HSE06 on r²SCAN geometries gives a Ga atom (neighbours O at 1.85, 1.85, 1.87 and 1.88 Å; nearest metal In at 3.06 Å; 3.54 Å from the defect) at an O vacancy holding one H (charge 0; as H on metal; the missing O was bonded to 2 In and 1 Ga; nearest metals Ga at 1.7 Å, In at 2.7 Å, Zn at 3.3 Å, Ga at 3.3 Å and In at 3.4 Å) in InGaZnO4 in a low-density amorphous state at 4.75 g/cm³ (remark: not checked against measurements; a learned potential made the glass; this method's Ga and In couplings were 30 to 70% too small in two measured radicals; the isotropic part lacks core polarization) an isotropic ⁶⁹Ga hyperfine coupling of 72.3 MHz, a principal ⁶⁹Ga hyperfine value (smallest in size) of 70.5 MHz, a principal ⁶⁹Ga hyperfine value (middle in size) of 72.6 MHz and a principal ⁶⁹Ga hyperfine value (largest in size) of 73.9 MHz.